DFT results

r²SCAN predicts that Ba2BO3Cl (P-3m1) has a ΔH_f of -3.0 eV atom⁻¹. HSE06 predicts that LiRhSe2 (P-3m1) (remark: doubtful: it includes the strain energy of another functional's geometry) has a ΔH_f of -1.0 eV atom⁻¹. PBEsol predicts that TaTiW (Imma) has a ΔH_f of 0.0 eV atom⁻¹. r²SCAN predicts that Ag5Mg (R32) has a ΔH_f of -0.1 eV atom⁻¹. PBEsol gives TiCu3 (P4/mmm) a ΔH_f of 0.0 eV atom⁻¹. r2SCAN+rVV10 gives NbSn2S6 (R-3) (remark: doubtful: it includes the strain energy of another functional's geometry) a ΔH_f of -0.7 eV atom⁻¹. LAK predicts that Hf3Zn2In (P4/mmm) has a ΔH_f of -0.1 eV atom⁻¹. r²SCAN predicts that ordered Zr0.25Ti0.75Si0.5Ge0.5 (Pm) has a ΔH_f of -0.7 eV atom⁻¹.